* Li on W's site in amorphous W50Si20N30, mean over sites: RPBE on r²SCAN geometries (remark: not checked against measurements; a learned potential made the glass; only 1 site gave a value; sites were chosen for an easy hop of the host's atom) activation energy of the vacancy hop relative to W's own (barrier difference less binding) -0.91 eV